Simulation summary

With vdW-DF-C09, we obtain for CsKPbF6 in P3m1 (remark: doubtful: the cell and its end members may not have kept one structure) a mixing energy relative to Cs2PbF6 and K2PbF6 in the P-3m1 structure of 16.08 meV atom⁻¹.